PtZrIrS5 (space group #10) | r2SCAN+rVV10 | mean atomic volume 19.5 Å³ per atom